Computed values

r²SCAN run on U2Ca3SrN6 (space group C2/m) finished: formation energy = -1.47 eV/atom
r2SCAN+rVV10 run on Cs2DyLuS4 (space group P-3m1) finished: formation energy = -2.15 eV/atom
r²SCAN run on BiIn6Mg (space group C2/m) finished: formation energy = 0.01 eV/atom
r2SCAN+rVV10 run on PdI2Br (space group Pmmn) finished: formation energy = -0.21 eV/atom
r²SCAN run on CuSrN (space group C2/c) finished: formation energy = -0.55 eV/atom
r²SCAN run on CsSmP4O12 (space group P21/c) finished: formation energy = -2.67 eV/atom
r2SCAN+U run on TiNiAsO6 (space group P-31c) finished: formation energy = -1.79 eV/atom
r2SCAN+rVV10 run on HfInTe2 (space group R3m) finished: formation energy = -0.63 eV/atom
r²SCAN run on Au4Pd2Mn3 (space group P-1) finished: formation energy = -0.33 eV/atom
r²SCAN run on CuCoScSi2 (space group I-4m2) finished: formation energy = -0.57 eV/atom
r²SCAN run on Sc5MoRu6 (space group Immm) finished: formation energy = -0.54 eV/atom
r²SCAN run on InZn2Pd5Ca2 (space group P4/mbm) finished: formation energy = -0.69 eV/atom